{"compound": "amorphous HfO2 with 6.7 OH per nm²", "system": "surface Hf atom (bonded to 6 O, and to N of the adsorbate; 3.0 Å below the adsorbate-free surface's top heavy atom) beside reacted Hf(NMe2)4 (turned into C8H25HfN4 (with H from the slab, on Hf and O)), coverage 0.84 per nm²", "method": "r2SCAN on r2SCAN+rVV10 geometries", "remark": "one small patch, and a learned potential made the glass; other products may be lower", "ground-state Bader charge of Hf [e]": 2.65, "final-state Bader charge of Hf, including the core-hole charge [e]": 2.77}